Computed values

H-passivated Si(100)-2×1 surface made up of H–Si–Si–H dimers, band of the symmetric C-H stretch of CH3 bonded to O (2 modes per cell) at the reacting site after the step Si-H* + SiPh(OMe)3 → Si-SiPh(OMe)2* + MeOH, slab model with a cell area of 1.2 nm²
functional: rev-vdW-DF2
remark: the product may have lower forms
intensity-weighted mean harmonic frequency: 2890 cm^-1